Computed values

Formula  Space group  Case  Theory  Remark  Result
MnV3O8  C2, #5  neutral v_O (site 1 of 4), supercell of 24 atoms  PBEsol  not the ground state  density of states within about 0.4 eV of the Fermi level 0.393 states/eV per atom; spin polarisation near the Fermi level 15.67 %; net spin moment of the cell 11.81 μB; largest spin moment on one atom 3.802 μB
AuPd4Sc  Cmmm, #65  (100) surface, thickness t = 8.0 Å  r2SCAN  -  density of states within about 0.2 eV of the Fermi level 0.445 states/eV per atom
CdSnAsSb  Cc  -  PBEsol+D3(BJ)  -  calculated band gap 0.00 eV
BiCaLi  Pnma, #62  (010) surface, thickness t = 11.7 Å  PBEsol  -  mean distance to the nearest neighbour 2.900 Å; distance between the film's outermost nuclei 10.69 Å; shortest distance between two atoms 2.746 Å
SnGaMg14  P4/mmm, #123  neutral Ga_Mg (site 4 of 5), 32-atom supercell, elemental reference states  BLYP  doubtful: it includes the strain energy of another functional's geometry  formation energy -0.23 eV
CoSn2 (cobalt distannide)  I4/mcm, #140  Sc_Co, substitution level 1/8  MACE-MPA-0 (machine-learned potential)  -  substitution energy -0.43 eV
WCoNi2Si5  P3m1  -  MACE-MPA-0 (machine-learned potential)  -  lowest optical phonon at the zone centre (negative if imaginary) 76.68 cm⁻¹
Zn2Rh3Ba  P6/mmm, #191  -  HSE06  -  density of states within about 0.4 eV of the Fermi level 0.498 states/eV per atom; shear modulus (Hill average) 51.23 GPa; Young's modulus (Hill average) 133.4 GPa; elastic constant C11 168.6 GPa; elastic constant C12 74.87 GPa; elastic constant C13 81.22 GPa
SnZnPSb  Cc, #9  -  rMS-RPBEl  -  volume 27.2 Å³ per atom
NbFe4Pt5  P4/mmm  -  PBEsol  -  density of states within about 0.2 eV of the Fermi level 0.683 states/eV per atom; spin polarisation near the Fermi level -19.06 %; shear modulus (Hill average) 108.7 GPa; Young's modulus (Hill average) 282.0 GPa; elastic constant C11 421.5 GPa; elastic constant C12 86.05 GPa
Zr3TiNi8  Immm  -  r2SCAN  -  density 7.989 g/cm³; mean distance to the nearest neighbour 2.562 Å; lattice constant a 4.520 Å; lattice constant b 8.032 Å; lattice constant c 9.059 Å; mean distance from Ti to its 10 nearest neighbours 2.591 Å
Pt4BaSi4  I4/m, #87  (100) surface, thickness t = 4.2 Å  r2SCAN+SOC  doubtful: it includes the strain energy of another functional's geometry  surface energy 1.19 J/m²
Ag5Pt  P-62m, #189  (10-10) surface, thickness t = 4.3 Å  EAM (force field)  -  surface energy 1.17 J/m²
ordered In0.875Ga0.125Sb  Pmm2, #25  neutral V_Sb (site 2 of 6), 32-atom supercell, elemental reference states  r2SCAN+D4  doubtful  formation energy 2.51 eV
TaRbSBr4  C2, #5  neutral V_Br (3-fold site), supercell of 28 atoms  LDA  doubtful: the moment doesn't fit the electron count, so bands are partly filled on this k-mesh  net spin moment of the cell 0.869 μB; largest spin moment on one atom 0.424 μB
tetragonal strontium tungsten oxide  -  -  LDA  -  calculated widest gap near the Fermi level 4.386 eV; calculated gap between filled and empty levels 4.386 eV